α-quartz SiO2 (P3221), Ge on Si's site next to interstitial O, in its lowest form at each charge by r²SCAN (remark: not checked against measurements) => (1-/2-) thermodynamic transition level above the valence band edge 3.63 eV, pressure coefficient of ε(-1/-2) − E_V 131 meV/GPa, pressure coefficient of the energy separation from the (-1/-2) level up to the CBM -38 meV/GPa
PbZrO3 (Pbam), interstitial Ru by r2SCAN with HSE06 band edges (remark: a lower state may be missing; less sure for a partly filled d or f shell; a charge may not be stable; the host's gap is unsure) => (2-/4-) thermodynamic transition level above the valence band edge 3.69 eV, (2-/4-) thermodynamic transition level below the conduction band edge 0.17 eV
zinc-blende GaAs (F-43m), Ga on As's site next to interstitial H, in its lowest form at each charge by r²SCAN => (0/1-) thermodynamic transition level above the valence band edge 0.28 eV, pressure coefficient of ε(0/-1) − E_V -3 meV/GPa, pressure coefficient of the energy separation from the (0/-1) level up to the CBM 113 meV/GPa
diamond cubic Si, complex formed by gold on a lattice site and a lithium interstitial, net magnetization 2 μB (q = 0), 1 μB (q = -1) by DD-r2SCAN (remark: the spin is unsure) => (0/1-) thermodynamic transition level above the valence band edge 0.74 eV, (0/1-) thermodynamic transition level below the conduction band edge 0.41 eV
atomic Ti incorporated interstitially in silicon-rich a-SiN:H ([H] = 13 at.%), mean over the most stable site of each cell by r2SCAN+rVV10 on r2SCAN geometries (remark: not checked against measurements; the glass is a bond-switching model) => (2+/1+) thermodynamic transition level above the valence band edge 0.40 eV, (1+/0) thermodynamic transition level above the valence band edge 0.88 eV
InAl3As4 (P-43m), P on In's site, an ordered alloy by G0W0 from r2SCAN + r2SCAN relaxation energies (remark: not converged with the cell's size; not checked against measurements) => (2+/1+) thermodynamic transition level above the valence band edge 0.95 eV, (1+/0) thermodynamic transition level above the valence band edge 1.30 eV, (0/1-) thermodynamic transition level above the valence band edge 2.02 eV
ordered Hf0.5Zr0.5O2 (P-1), rhenium-on-zirconium substitution, alloy with an ordered atomic arrangement by G0W0 from r2SCAN + r2SCAN relaxation energies (remark: spin-orbit coupling matters here, and is left out; less sure for a partly filled d or f shell; the host's gap may be too narrow; not converged with the cell's size; not checked against measurements) => (3+/2+) thermodynamic transition level above the valence band edge 1.32 eV
Ta3N5 (Cmcm), Ir on Ta's site, on the 8f site with 6 N neighbours at a mean 2.09 Å by G0W0 from r2SCAN + r2SCAN relaxation energies (remark: spin-orbit coupling matters here, and is left out; less sure for a partly filled d or f shell; not converged with the cell's size; not checked against measurements) => (3+/1+) thermodynamic transition level above the valence band edge 0.66 eV, (1-/2-) thermodynamic transition level above the valence band edge 1.42 eV
sinoite (Si2N2O), chromium-on-silicon substitution, net magnetization 3 μB (q = -3), 4 μB (q = -4) by HSE (remark: one charge is never the lowest (negative U); the same atoms are lower as another defect; the spin is unsure; an unsure charge correction) => (3-/4-) thermodynamic transition level above the valence band edge 6.17 eV, (3-/4-) thermodynamic transition level below the conduction band edge 0.43 eV
rutile TiO2 (P42/mnm), vacancy of Ti, net spin 0 μB at charge -2 and 1 μB at charge -3, in a metastable form at charge -3 by HISS (remark: one charge is never the lowest (negative U); depends on the cell's size; this method missed its lab check) => (2-/3-) thermodynamic transition level above the valence band edge 3.34 eV, (2-/3-) thermodynamic transition level below the conduction band edge 0.81 eV
ordered In0.5Al0.5P (P-4m2), arsenic-on-aluminum substitution by HSE => (2+/1+) thermodynamic transition level above the valence band edge 0.72 eV, (2+/1+) thermodynamic transition level below the conduction band edge 1.55 eV, (1+/0) thermodynamic transition level above the valence band edge 1.06 eV, (1+/0) thermodynamic transition level below the conduction band edge 1.20 eV, (0/1-) thermodynamic transition level above the valence band edge 2.09 eV, (0/1-) thermodynamic transition level below the conduction band edge 0.18 eV
monoclinic ZrO2, complex formed by a gallium-on-zirconium substitution and a vacancy on the oxygen sublattice, minimum-energy configuration at every charge state by DD-r2SCAN (remark: not checked against measurements) => (2+/1+) thermodynamic transition level above the valence band edge 0.90 eV, pressure coefficient of ε(+2/+1) − E_V -3 meV/GPa, pressure coefficient of the energy separation from the (+2/+1) level up to the CBM 5 meV/GPa
nearest-neighbor O_Te–O_Te pair on opposite sides of a free-standing 2H-MoTe2 monolayer by HSE (remark: such values missed their lab check) => (0/1-) thermodynamic transition level above the valence band edge 1.37 eV, (0/1-) thermodynamic transition level below the conduction band edge 0.20 eV, (0/-1) transition level referenced to vacuum -3.84 eV
CH_Se substitutional complex in monolayer 1T-HfSe2 without substrate by dielectric-dependent range-separated hybrid r2SCAN (remark: depends on the cell's size; such values missed their lab check) => (1+/0) thermodynamic transition level above the valence band edge 0.29 eV, (1+/0) thermodynamic transition level below the conduction band edge 1.76 eV, (+1/0) transition level referenced to vacuum -6.20 eV
α-Al2O3 (R-3c), interstitial Fe, in its lowest form at each charge by HSE (remark: the spin is unsure; not checked against measurements) => (3+/2+) thermodynamic transition level above the valence band edge 1.93 eV, pressure coefficient of ε(+3/+2) − E_V -21 meV/GPa, pressure coefficient of the energy separation from the (+3/+2) level up to the CBM 73 meV/GPa
4H-SiC (P63mc), complex formed by a chlorine-on-carbon substitution and a scandium-on-silicon substitution, minimum-energy configuration at every charge state by r²SCAN (remark: not checked against measurements) => (1+/0) thermodynamic transition level above the valence band edge 2.21 eV, pressure coefficient of ε(+1/0) − E_V 8 meV/GPa, pressure coefficient of the energy separation from the (+1/0) level up to the CBM -5 meV/GPa
zinc blende ZnSe (F-43m), palladium interstitial by G0W0 from r2SCAN + r2SCAN relaxation energies (remark: a lower state may be missing; less sure for a partly filled d or f shell; a charge may not be stable; the host's gap may be too narrow; not converged with the cell's size; not checked against measurements) => (2+/1+) thermodynamic transition level above the valence band edge 0.10 eV
β-Ga2O3 (C2/m), complex formed by an aluminum-on-gallium substitution and a vacancy on the oxygen sublattice, CN(O site) = 3 Ga at 1.91 Å on average, CN(Ga site) = 6 O at 2.00 Å on average, total moment 0 μ_B in the +2 charge state and 1 μ_B in the +1 charge state, using the metastable structure of the +2 charge state by DD-r2SCAN (remark: one charge is never the lowest (negative U); the pair isn't bound at some charges) => (2+/1+) thermodynamic transition level above the valence band edge 3.87 eV, (2+/1+) thermodynamic transition level below the conduction band edge 1.67 eV
wurtzite GaN, tantalum interstitial, net magnetization 0 μB (q = +5), 1 μB (q = +4) by HSE (remark: the same atoms are lower as another defect; an unsure charge correction) => (5+/4+) thermodynamic transition level above the valence band edge 0.68 eV, (5+/4+) thermodynamic transition level below the conduction band edge 2.53 eV
Al5Y3O12 garnet, carbon-on-oxygen substitution by r2SCAN with HSE06 band edges (remark: an unsure finite-size correction; the host's gap may be too narrow) => (6+/4+) thermodynamic transition level above the valence band edge 1.39 eV, (6+/4+) thermodynamic transition level below the conduction band edge 4.87 eV
Mg3CdTe4 (P-43m), B on Mg's site, an ordered alloy by HSE (remark: spin-orbit coupling matters here, and is left out; the host's gap may be too narrow; this method missed its lab check) => (1+/1-) thermodynamic transition level above the valence band edge 2.37 eV, (1+/1-) thermodynamic transition level below the conduction band edge 0.38 eV
cuprite (Cu2O), chlorine-on-oxygen substitution, total magnetic moment 1 μB for q = 0 and 0 μB for q = -1, metastable configuration at q = -1 by HISS (remark: it has rearranged away from the named sites; one charge is never the lowest (negative U); this method missed its lab check) => (0/1-) thermodynamic transition level above the valence band edge 1.90 eV, (0/1-) thermodynamic transition level below the conduction band edge 0.96 eV
bixbyite In2O3 (Ia-3), complex formed by a gallium-on-indium substitution and a fluorine interstitial, minimum-energy configuration at every charge state by HSE (remark: not checked against measurements) => (0/1-) thermodynamic transition level above the valence band edge 1.19 eV, pressure coefficient of ε(0/-1) − E_V -8 meV/GPa, pressure coefficient of the energy separation from the (0/-1) level up to the CBM 45 meV/GPa
ferroelectric NbLiO3, rhodium-on-lithium substitution by r2SCAN with HSE06 band edges (remark: less sure for a partly filled d or f shell; an unsure finite-size correction; the host's gap is unsure) => (5+/4+) thermodynamic transition level above the valence band edge 1.01 eV, (5+/4+) thermodynamic transition level below the conduction band edge 4.02 eV